Nb5CrMn4 (space group P4/mmm) ((001) in-plane biaxial strain of -4.5%) was studied in vdW-DF2, where its density of states within about 0.2 eV of the Fermi level equals 0.600 states/eV per atom and its largest spin moment on one atom equals 0.000 μB.

Within AM05, SrRu2Se6 (space group P-31m) is found to have a density of states within about 0.2 eV of the Fermi level of 0.369 states/eV per atom.

Within PBEsol, CuPS2 (space group R3m) is found to have a density of states within about 0.2 eV of the Fermi level of 0.245 states/eV per atom and a mean Fermi velocity of 2.698 10⁵ m/s.

PuAl2 (space group P6/mmm) was studied in HISS (remark: not the ground state), where its density of states within about 0.2 eV of the Fermi level equals 0.416 states/eV per atom, its spin polarisation near the Fermi level equals -3.16 % and its largest spin moment on one atom equals 4.860 μB.

Within LDA, AlNiO3 (space group R3c) (on the lattice of TiNiO3) is found to have a density of states within about 0.2 eV of the Fermi level of 0.370 states/eV per atom, a spin polarisation near the Fermi level of 41.18 % and a largest spin moment on one atom of 0.683 μB.

In2B3P2Sb3 (space group R3m) was studied in PBEsol, where its density of states within about 0.2 eV of the Fermi level equals 0.262 states/eV per atom.

Within r²SCAN+SOC, ordered Al2In0.5Ga0.5N (space group P-6m2) is found to have a density of states within about 0.2 eV of the Fermi level of 0.169 states/eV per atom.

WNi8 (space group I4/mmm) was studied in PBEsol, where its density of states within about 0.2 eV of the Fermi level equals 1.216 states/eV per atom, its shear modulus (Hill average) equals 103.4 GPa, its Young's modulus (Hill average) equals 272.4 GPa, its elastic constant C11 equals 420.2 GPa, its elastic constant C12 equals 116.4 GPa and its elastic constant C13 equals 208.2 GPa.